* trisilylamine adsorbed on Si(100)-(2×1), with one NH2 and one H on each dimer, and every NH2 on the same side of the row, coverage 0.85 per nm², intact: r2SCAN+rVV10 shortest nonbonded distance from adsorbate Si to surface N 3.00 Å, largest change in Si-N bond length on adsorption 0.018 Å
* Si<sub>2</sub>H<sub>6</sub> adsorbed on amorphous Si<sub>3</sub>N<sub>4</sub> with 4.3 NH<sub>2</sub> and 4.3 NH per nm², molecular adsorption, coverage 0.86 nm⁻²: r2SCAN+rVV10 (remark: one small patch, and a learned potential made the glass; the surface is metastable, as it has a lower form) shortest nonbonded distance from adsorbate Si to surface N 3.07 Å, largest change in Si-H bond length on adsorption 0.017 Å, largest change in Si-Si bond length on adsorption -0.002 Å